Calculated properties

At the r2SCAN, from the optical spectrum level, monoclinic NbSe3 [P21/m] shows a plasma energy of the free electrons of 4.58 eV.
At the r²SCAN level, trigonal YBeAlSi2 [P3m1] shows a volume of 18.8 Å³/atom.
At the r²SCAN level, hexagonal ScZrBe2C2 [P-6m2] shows a magnetic moment of 0.00 μB/atom.
According to Boltzmann transport in two models of scattering (r2SCAN's bands fitted to HSE06's, with spin-orbit coupling), rhombohedral TlScTe2 [R-3m] (temperature: 600, bands: hse06, doping: 20) has a two-signed Seebeck coefficient at 600 K of -19 μV/K.